First-principles data

Task: estimate the B3LYP-D4/C-PCM with no outer waters result for the [MoF(OH)5]²⁻ dianion in the aqueous phase (octahedrally coordinated, triplet spin state).
Answer: Mo–F bond length 2.043 angstrom, shortest Mo–O(hydroxide) distance 1.981 angstrom and length of the longest molybdenum–hydroxide bond 2.087 angstrom

Q: What does PBEsol ΔSCF on r2SCAN+rVV10 geometries give for a C atom (in C2H8HfInO3; bonded to 3 H and In; one of 2 alike) of the adsorbed product of the step Hf-O-H* + InMe3 → Hf-O-InMe2* + CH4 (earlier: HfCl4 binds at O-H and loses Cl as HCl, then H2O replaces the grafted group's Cl with OH, releasing HCl (three times)) on (101) face of alpha-cristobalite SiO2 carrying 4.9 hydroxyls per square nanometre as single silanols (adsorbed at an areal density of 0.61/nm²) (remark: its lab check passed, but had no case like this; the product may have lower forms)?
A: The C 1s core-level binding energy (CLBE, from the surface's pre-adsorption vacuum level, aligned to one measured peak) is 289.50 eV.

Task: estimate the CCSD(T)//ωB97X-D3(BJ) (ωB97X-V for some structures) result for vapor-phase CH3OH addition to WOCl4 producing W(CH3O)(OH)Cl4 (remark: not checked against measurements; its basis overbinds saddles with such heavy atoms, so the barrier is probably too low).
Answer: enthalpic barrier at 298 K from infinitely separated reactants along the singlet reaction path 67.1 kJ/mol

Task: estimate the r2SCAN+rVV10 result for wurtzite AlN with Zn on 16.7% of the cation sites and Zr on 16.7% of the cation sites ((0001) film at +2% biaxial strain, one quasi-random Al32Zn8Zr8N48 cell) (remark: not checked against measurements).
Answer: static relative permittivity ε_r normal to c at constant strain 10.42 and static dielectric tensor component ε_33 at fixed strain 15.00

Q: What does DFT-r2SCAN give for an In atom (with a share of the trapped electrons; neighbours O at 2.10, 2.27, 2.30, 2.39 and 2.47 Å; nearest metal In at 2.89 Å; 2.82 Å from the defect) at interstitial H (charge -1; as a hydroxyl; nearest metals Ga at 2.3 Å, Zn at 2.5 Å, Ga at 2.6 Å, In at 2.8 Å and In at 2.8 Å) in In-Ga-Zn oxide (amorphous, 3:2:1 metal atomic ratio) (remark: a learned potential made the glass; metals trap two of the electrons, and in HSE06 such forms are almost never as stable as charge +1; includes a lasting rearrangement of the glass)?
A: The s-electron gain inside the atomic sphere vs. the same atom with no defect is 0.06.

Task: estimate the LC-ωPBE-D3(BJ)/SMD//B3LYP-D4 result for the aqueous reaction H2O2 + H16OSi10 (SMILES O[SiH]1[SiH]2[SiH2][SiH]3[SiH2][SiH]([SiH2]2)[SiH2][SiH]1[SiH2]3) → H2O + H16O2Si10 (SMILES O[SiH]1O[SiH]2[SiH2][SiH]3[SiH2][SiH]([SiH2]2)[SiH2][SiH]1[SiH2]3) (undissociated species, c = 1 mol/L, pure H2O as implicit solvent only) (remark: checked against only a few measurements).
Answer: reaction free energy at 25 °C -487.4 kJ/mol

Q: What does DFT-PBEsol give for the band of the symmetric N-H stretch of weakly hydrogen-bonded NH2 bonded to Si (one mode per cell) at the reacting site after the step N-H* + HfCp(NMe2)3 → N-Hf(C5H5)(NMe2)2* + HNMe2 on β-Si3N4(0001) with 6.0 NH2 and 6.0 NH per nm² (1.5 nm² cell) (remark: such values missed their lab check in r2SCAN+rVV10; the product may have lower forms)?
A: The ν̃_harm is 3383 cm⁻¹.

Task: estimate the scalar-relativistic ωB97M-V result for an isolated pair of neutral V and As atoms (lowest electronic state found, relative to the separate atoms) (remark: not checked against measurements).
Answer: potential energy of interaction with the atoms 0.25 Å apart 8146.3 eV, potential energy of interaction with the atoms 0.3 Å apart 5297.5 eV, potential energy of interaction with the atoms 0.35 Å apart 3649.9 eV, potential energy of interaction with the atoms 0.4 Å apart 2561.4 eV, potential energy of interaction with the atoms 0.45 Å apart 1777.3 eV and potential energy of interaction with the atoms 0.5 Å apart 1265.6 eV

Q: What does ωB97M-V/SMD//B3LYP-D4 give for the aqueous cleavage of the Sn-O bond of Sn(OH)3-OGa(OH)2(H2O) (a cluster model of an oxide of In, Ga, Zn or Sn, such as IGZO or ITO) by oxalic acid (3 additional explicit waters, etchant concentration 1 mol/L, via initial coordination of the entering group to the metal) (remark: this method missed its lab check; includes the metal's uptake of water; the metal may hold too few waters; forms with a further bridge, which can be much lower, were left out)?
A: The G_rel of the product complex (25 °C, reference: infinitely separated reactants) is -93.0 kJ/mol.

Q: What does DD-RSH-CAM give for P at an interstitial site in yttrium aluminum garnet (Y3Al5O12) (remark: a lower state may be missing; the host's gap may be too wide; this method missed its lab check)?
A: The charge-state transition level (+/3+) referenced to the VBM is 5.40 eV, the charge-state transition level (+/3+) under the CBM is 2.69 eV, the charge-state transition level (-/+) referenced to the VBM is 5.58 eV and the charge-state transition level (-/+) under the CBM is 2.51 eV.

Q: What does r2SCAN+rVV10 give for the reaction O-H* + BCl3 → O-BCl2* + HCl on amorphous HfO2 film surface with an areal OH density of 6.7/nm² (A = 1.19 nm² per cell) (remark: one patch of a glass that a learned potential made)?
A: The B-O distance of the bond formed in the reaction, in the product geometry is 1.29 angstrom.

Task: estimate the HSE06 on r2SCAN geometries result for an O atom (bonded to 2 In, 1 Ga and 1 Zn; 2.98 Å from the defect) at an O vacancy (charge 0; the missing O was bonded to 1 In, 2 Ga and 1 Zn; nearest metals Ga at 1.7 Å, Ga at 1.7 Å, Zn at 1.8 Å, In at 2.7 Å and Ga at 3.2 Å) in amorphous In-Ga-Zn oxide (In:Ga:Zn = 1:3:6) (remark: such values missed their lab check; a learned potential made the glass; the sign means little, as η is near 1).
Answer: ¹⁷O quadrupolar coupling constant C_Q 2.64 MHz